DFT results

With r²SCAN+rVV10, we obtain for Ni2In-type AlZr2 a density of 5.68 g/cm³, an energy above competing phases of 12 meV/atom, a cohesive energy of 5.63 eV/atom and a states at Fermi level of 0.84 per eV per atom. In the lab, AlZr2 (phase not stated) shows a density of 5.654 g/cm³ (X-ray density). With DFT (r2SCAN), we obtain for B3MoTa in Cmcm a density of 10.69 g/cm³, an energy above competing phases of 16 meV/atom, a cohesive energy of 7.07 eV/atom and a states at Fermi level of 0.28 per eV per atom. With r²SCAN+rVV10, we obtain for In2OSc6 in Fm-3m a density of 4.78 g/cm³, an energy above competing phases of 25 meV/atom, a cohesive energy of 4.78 eV/atom and a states at Fermi level of 0.72 per eV per atom. With r²SCAN+rVV10, we obtain for Ni7GeC32O32 in R3 (no spin) a density of 1.97 g/cm³, a cohesive energy of 5.80 eV/atom and a states at Fermi level of 0.31 per eV per atom. Calculations on zinc-blende InAs in F-43m with r²SCAN+rVV10 yield a density of 5.60 g/cm³, an energy above competing phases of -274 meV/atom and a cohesive energy of 3.21 eV/atom. Measurements on InAs (F-43m) find a density of 5.67 g/cm³ (zincblende, 300 K) and a cohesive energy of 3.15 eV per atom (zincblende). Calculations on B2Rh5Sc3 in P4/mbm with r²SCAN+rVV10 yield a density of 8.15 g/cm³, an energy above competing phases of -57 meV/atom, a cohesive energy of 6.38 eV/atom and a states at Fermi level of 0.35 per eV per atom. Calculations on Ag2HgSe3SnTe in Cm with DFT (r2SCAN) yield a density of 6.33 g/cm³, an energy above competing phases of 12 meV/atom, a cohesive energy of 2.67 eV/atom and a states at Fermi level of 0.01 per eV per atom. With DFT (r2SCAN), we obtain for N16Nb15Os in Fmm2 a density of 8.77 g/cm³, an energy above competing phases of 142 meV/atom, a cohesive energy of 6.80 eV/atom and a states at Fermi level of 0.25 per eV per atom. With DFT (r2SCAN), we obtain for magnesium sulphate in Cmcm a density of 3.02 g/cm³, an energy above competing phases of -79 meV/atom and a cohesive energy of 4.79 eV/atom. In the lab, it shows a density of 2.93 g/cm³. In the lab, MgSO4 (phase not stated) shows a cohesive energy of 4.668 eV per atom (from formation enthalpy). With r²SCAN+rVV10, we obtain for Gd3O6Y in R-3 a density of 7.06 g/cm³, an energy above competing phases of 15 meV/atom and a cohesive energy of 7.23 eV/atom. With DFT (r2SCAN), we obtain for AlBeTa4 in P4/mcc a density of 13.22 g/cm³, an energy above competing phases of 1 meV/atom, a cohesive energy of 6.78 eV/atom and a states at Fermi level of 0.47 per eV per atom. With DFT (r2SCAN), we obtain for tetragonal yttrium digermanate a density of 5.01 g/cm³, an energy above competing phases of 8 meV/atom and a cohesive energy of 6.11 eV/atom. With DFT (r2SCAN), we obtain for Co5GaMn4 in R-3m a density of 8.30 g/cm³, an energy above competing phases of 45 meV/atom, a cohesive energy of 4.10 eV/atom and a states at Fermi level of 0.70 per eV per atom. Calculations on CoCu3Ga6 in P3m1 with DFT (r2SCAN) yield a density of 7.73 g/cm³, an energy above competing phases of 19 meV/atom, a cohesive energy of 3.47 eV/atom and a states at Fermi level of 0.22 per eV per atom. With r²SCAN+rVV10, we obtain for FeMn2Sn3 in Cmmm a density of 7.59 g/cm³, an energy above competing phases of 3 meV/atom, a cohesive energy of 3.75 eV/atom and a states at Fermi level of 0.37 per eV per atom. With DFT (r2SCAN), we obtain for La2N3Si in Cmce a density of 6.44 g/cm³, an energy above competing phases of 35 meV/atom, a cohesive energy of 5.99 eV/atom and a states at Fermi level of 0.31 per eV per atom.